First-principles data

| Crystal | Space group | System | Functional | Remark | Vacancy-induced Δμ_tot [Bohr magnetons] |
|---|---|---|---|---|---|
| As5 I1 Sr8 | I-4, tetragonal | neutral Sr vacancy defect (v_{Sr}) | r²SCAN+rVV10 | - | 0.00 |
| PrMoN2 | Pnma | neutral N vacancy | DFT (r2SCAN) | 4f moments left out | 0.00 |
| Bi1 Mg2 O4 | Fd-3m, cubic | neutral Mg vacancy defect (v_{Mg}) | DFT (r2SCAN) | - | 0.62 |
| B2 CoAl | Pm-3m | neutral Co vacancy | DFT (r2SCAN) | - | 1.66 |
| Ba6 O7 Y1 | R-3, rhombohedral | neutral O vacancy defect (v_{O}) | r²SCAN+rVV10 | - | 0.00 |
| N1 Zn2 Zr4 | Fd-3m, cubic | neutral N vacancy defect (v_{N}) | DFT (r2SCAN) | - | 0.00 |
| Ge3 Te4 | R-3m, rhombohedral | neutral Te vacancy defect (v_{Te}) | r²SCAN+rVV10 | - | 0.00 |
| CdZn3S4 | P-43m | neutral Zn vacancy | r²SCAN+rVV10 | - | 1.46 |
| ludwigite Ni5SnO4(BO3)2 | - | neutral O vacancy defect (v_{O}) | r²SCAN+U | - | 0.00 |
| PbMn2F6 | P-31m | neutral Mn vacancy | r²SCAN+U | - | 7 |
| Fe13Co3 | P4/mmm | neutral Co vacancy | DFT (r2SCAN) | - | -0.85 |
| Y6NbO12 | R-3 | neutral O vacancy | DFT (r2SCAN) | - | -2.1 |
| Fe3 Mn1 Zr2 | R-3m, rhombohedral | neutral Mn vacancy defect (v_{Mn}) | DFT (r2SCAN) | - | -2.43 |
| Na2ZrGe2O7 | P-1 | neutral O vacancy | DFT (r2SCAN) | - | 0.00 |
| Cu1 In1 S1 Se1 | I212121, orthorhombic | neutral Cu vacancy defect (v_{Cu}) | DFT (r2SCAN) | - | 0.00 |
| Cd2 K2 O3 | P21/c, monoclinic | neutral O vacancy defect (v_{O}) | DFT (r2SCAN) | - | 0.00 |